Simulation summary

## LiCoF<sub>4</sub> (space group Cmmm)
HSE results
formation energy per atom: -2.55 eV atom⁻¹

## BaBi (space group Cmmm)
r²SCAN+rVV10 results
formation energy per atom: -1.04 eV atom⁻¹

## WC-type MoN
r²SCAN results
formation energy per atom: -0.39 eV atom⁻¹
expt.: MoN (phase not stated): formation enthalpy -17 kcal/mol, or -0.369 eV/atom

## Ag8O3 (space group P-3m1)
r²SCAN results
formation energy per atom: -0.07 eV atom⁻¹

## Na<sub>2</sub>(NO<sub>3</sub>)(OH) (space group P1)
r²SCAN+rVV10 results
formation energy per atom: -1.18 eV atom⁻¹

## Zr<sub>2</sub>Cu<sub>2</sub>Cd (space group P4/mbm)
r²SCAN results
formation energy per atom: -0.19 eV atom⁻¹

## La<sub>4</sub>PoO<sub>4</sub>Se (space group P4/mmm)
r²SCAN+rVV10 results
formation energy per atom: -3.33 eV atom⁻¹

## InBF4 (space group F-43m)
r²SCAN+rVV10 results
formation energy per atom: -2.70 eV atom⁻¹

## sulvanite Cu<sub>3</sub>NbTe<sub>4</sub> (space group P-43m)
r²SCAN+rVV10 results
formation energy per atom: -0.33 eV atom⁻¹

## AcTaO4 (space group I41/a)
r²SCAN+rVV10 results
formation energy per atom: -3.55 eV atom⁻¹

## SrIn<sub>7</sub> (space group P4/mmm)
r²SCAN results
formation energy per atom: -0.18 eV atom⁻¹

## Na<sub>3</sub>AuO (space group Pm-3m)
HSE results
formation energy per atom: -0.79 eV atom⁻¹

## Tm<sub>2</sub>ZnGa<sub>3</sub> (space group P3m1)
r²SCAN results
formation energy per atom: -0.66 eV atom⁻¹

## LiAlSnSe<sub>4</sub> (space group I-4)
r²SCAN+rVV10 results
formation energy per atom: -0.87 eV atom⁻¹

## Li<sub>2</sub>B<sub>2</sub>Se<sub>5</sub> (space group Cmcm)
r²SCAN results
formation energy per atom: -0.60 eV atom⁻¹

## Li<sub>2</sub>Be<sub>2</sub>Se<sub>3</sub> (space group R-3m)
HSE06+D3 results
formation energy per atom: -0.96 eV atom⁻¹

## La<sub>4</sub>UReRu (space group Cc)
r²SCAN results
formation energy per atom: -0.11 eV atom⁻¹

## ZrNbBC (space group Cmcm)
GGA-PBE results
formation energy per atom: -0.78 eV atom⁻¹

## ZrCu<sub>2</sub>Be<sub>3</sub> (space group P6/mmm)
r²SCAN results
formation energy per atom: -0.25 eV atom⁻¹

## Ba<sub>8</sub>Pt (space group I4/mmm)
r²SCAN results
formation energy per atom: -0.23 eV atom⁻¹

## Zn2AlSbSe2 (space group P3m1)
r²SCAN+rVV10 results
formation energy per atom: -0.59 eV atom⁻¹

## TlCuZnS2 (space group I-4m2)
r²SCAN+rVV10 results
formation energy per atom: -0.54 eV atom⁻¹

## Th<sub>5</sub>SbTe<sub>4</sub> (space group I4/m)
r²SCAN results
formation energy per atom: -1.16 eV atom⁻¹

## Hf2NCl2 (space group R-3m)
r²SCAN+rVV10 results
formation energy per atom: -1.86 eV atom⁻¹